Simulation summary

Formula	Space group	Method	Bulk elastic modulus [GPa]
rhombohedral Sn5Te6	No. 166	r²SCAN	29
triclinic Ca8Cr3RhV4O24	No. 2	r²SCAN+U	188
hexagonal InAlO3	No. 194	r²SCAN+rVV10	211
cubic Co17Al15	No. 225	r²SCAN	184